crystal; symmetry; system; theory; result
calcium lanthanum sulfide (Ca2LaS3); P-3m1, trigonal; -; PET-OMat-S (machine-learned potential); "shear modulus (Hill average) 39.53 GPa; Young's modulus (Hill average) 97.80 GPa; elastic constant C11 111.5 GPa; elastic constant C12 32.34 GPa; elastic constant C13 42.10 GPa; elastic constant C33 101.8 GPa"
aluminum bismuth selenide (AlBiSe); P2_1/m, monoclinic; -; DFT (LDA); bulk modulus 20 GPa
magnesium silver tin telluride (MgAg2SnTe4); P-42m, tetragonal; -; DFT (r2SCAN); lowest optical phonon at the zone centre (negative if imaginary) 20.21 cm⁻¹
GaB4As3PSb; P1, triclinic; uniaxially strained by -2.4% along [100]; DFT (PBEsol); volume 15.3 Å³/atom
niobium tungsten carbide (NbWC); P4/nmm, tetragonal; -; PET-MAD-S 1.6 (machine-learned potential); "elastic constant C44 114.0 GPa; Poisson's ratio (Hill average) 0.293; longitudinal speed of sound in a polycrystal 6.084 km/s; transverse speed of sound in a polycrystal 3.293 km/s; elastic Debye temperature 464.5 K"
vanadium molybdenum oxide (V2MoO8); Cmm2, orthorhombic; uniaxially strained by +1% along [100]; DFT (r2SCAN); "energy relative to the unstrained cell 0.891 meV/atom; uniaxial stress, positive in tension 2.200 GPa"
Cd4SeO3; P-43m, cubic; -; M06-SX; calculated band gap 0.55 eV
Cd5ZnSe3Te3; P3m1, trigonal; -; DFT (r2SCAN); hole mass (harmonic mean over directions) 0.279 m_e
niobium palladium germanide (NbPdGe); I4mm, tetragonal; -; r2SCAN+SOC; formation energy -0.25 eV/atom
Nb-Ni compound Nb2Ni; Fmmm, orthorhombic; -; MACE-MPA-0 (machine-learned potential); highest zone-centre vibration of the computed cell 209.5 cm⁻¹
Hf-Ti-Co-Ni compound HfTiCoNi; Amm2, orthorhombic; -; DFT (r2SCAN); lowest optical phonon at the zone centre (negative if imaginary) 105.6 cm⁻¹
dinickel silicide; Fm-3m, cubic; cell parameters taken from Ir2Si; DFT (r2SCAN); net magnetic moment 0.13 μB/atom